At the SevenNet-l3i5 (machine-learned potential) level, ZrCr<sub>3</sub>Mo<sub>3</sub>P<sub>4</sub> in P-6m2, #187 shows an incompressibility of 208 GPa.
At the HSE level, CeAgSi<sub>2</sub>(001) surface in Cmcm, #63 (4.1 Å thin film) (remark: doubtful: it includes the strain energy of another functional's geometry) shows an E<sub>surf</sub> of 1.2 J/m².
At the r2SCAN+D3(BJ) level, a 2D slab of GeSeTe in Pmm2, #25 (thickness of 3 layers) (remark: doubtful) shows a workfunction of 4.6 eV.
According to HSE, a neutral N vacancy (next to 1 Al, 2 Ga and 1 Sc) in Sc<sub>2</sub>GaAlN<sub>4</sub> in Pm, #6 (supercell size: 32 atoms, reference: pure elements) (remark: doubtful: it includes the strain energy of another functional's geometry) has a ΔE<sub>f</sub> of 3.8 eV.
At the HSE06+BSE level, rutile HfO<sub>2</sub> shows a lowest direct exciton binding energy of 0.552 eV and a n<sub>BSE</sub>(589 nm) of 2.088. When HfO2 (phase not stated) is measured, the refractive index is 1.95 (infrared).
At the rVV10 level, V substituting for Sn (site 2 of 2) in SnS2 in R-3m (1 in 12) (remark: doubtful: the moment doesn't fit the electron count, so bands are partly filled on this k-mesh) shows a total magnetization of the cell of 0.778 μB and a highest spin moment of any atom of 0.636 μB.
At the GGA-PBEsol level, Ba<sub>3</sub>AsPO<sub>2</sub>Se<sub>6</sub> in P3m1, #156 (remark: doubtful: the cell and its end members may not have kept one structure) shows a mixing energy relative to Ba<sub>3</sub>P<sub>2</sub>O<sub>2</sub>Se<sub>6</sub> and Ba<sub>3</sub>As<sub>2</sub>O<sub>2</sub>Se<sub>6</sub> in the P-3m1 structure of 1.589 meV per atom.
At the r²SCAN level, Cl substituting for O (6-fold site) in Na<sub>4</sub>NpO<sub>5</sub> in I4/m, #87 (1/15 substitution) (remark: doubtful: the cell isn't fully relaxed) shows a total magnetization of the cell of 4 μB and a highest spin moment of any atom of 1.724 μB.
At the WC level, the (001) surface of Mg5Rh6Cu in Immm (13.0 Å film) shows a workfunction of 3.9 eV.
At the r²SCAN level, Ag<sub>3</sub>Cu<sub>4</sub> in I4mm, #107 shows a D(E) averaged from about 0.4 eV below to about 0.4 eV above E<sub>F</sub> of 0.278 states/eV per atom.
According to LDA, Hf<sub>2</sub>S<sub>3</sub>Se in Pm, #6 has a hole eff. mass (directional harmonic avg.) of 0.301 mₑ.
At the HSE06@PBE level, a (10-10) thin film of CdSe (thickness ≈ 11 Å) shows a calculated E<sub>g</sub> of 1.9 eV.
At the GGA-PBEsol level, Hf<sub>3</sub>Ir<sub>3</sub>Co<sub>3</sub>Al<sub>2</sub>In in Imm2, #44 shows a mixing energy relative to HfIrCoAl and HfIrCoIn in the F-43m structure of 1.554 meV per atom, a polycrystalline Poisson's ratio ν (Hill average) of 0.326, a polycrystalline longitudinal sound velocity of 4.769 km/s, a polycrystalline shear wave velocity of 2.423 km/s and a θ<sub>D</sub> from elastic constants of 328.0 K.
At the LDA level, a neutral S antisite on the Sb site (site 3 of 3) in a sheet of Sb<sub>6</sub>STe<sub>8</sub> (cell size N<sub>atoms</sub> = 30) (remark: doubtful) shows a workfunction of 5.3 eV.
At the r2SCAN+rVV10 level, Hg substituting for Ga in Mn<sub>3</sub>GaC in R-3m, #166 (1/7 substitution) (remark: doubtful: it includes the strain energy of another functional's geometry) shows a substitution energy of 0.2 eV.
At the HSE level, Rh<sub>3</sub>NiGa<sub>2</sub>(110) surface in P4/mmm, #123 (8.4 Å thin film) shows a D(E) averaged from about 0.2 eV below to about 0.2 eV above E<sub>F</sub> of 0.254 states/eV per atom and a highest spin moment of any atom of 1.412 μB.
According to r²SCAN, Mg substituting for Si (next to 6 Si) in GeSi<sub>7</sub> in R-3m, #166 (1/28 substitution) has a D(E) averaged from about 0.4 eV below to about 0.4 eV above E<sub>F</sub> of 0.460 states/eV per atom.
According to EAM (force field), Ag<sub>7</sub>Au<sub>2</sub>Cu in Pm, #6 has a V/N of 16 Å³ per atom.
According to r²SCAN, the (100) surface of Zr2TiN in Immm (6.6 Å film) has a workfunction of 2.9 eV.
At the GGA-PBEsol level, Ag substituting for Pd (site 4 of 4) in Fe<sub>2</sub>Pd<sub>9</sub>Bi in P4/mmm, #123 (1/18 substitution) shows a substitution energy of 0.4 eV.
According to EV93, CaVAs<sub>2</sub>O<sub>8</sub>(100) surface in C2/m, #12 (12.0 Å thin film) has a magnetization M of 0.0 μB per atom.
At the r2SCAN+rVV10 level, a 2D slab of Pb<sub>5</sub>S<sub>2</sub>I<sub>6</sub> in C2/m, #12 (thickness of 3 layers) shows a CBM effective mass of 0.41 mₑ.
At the HISS+SOC level, In<sub>3</sub>BAs<sub>2</sub>Sb<sub>2</sub>(010) surface in Cm, #8 (10.5 Å thin film) shows a calculated E<sub>g</sub> of 1.3 eV.
According to TASK, a 2D slab of ScAgP<sub>2</sub>Se<sub>6</sub> in P-31c, #163 (thickness of 2 layers) has an electron affinity of 3.6 eV.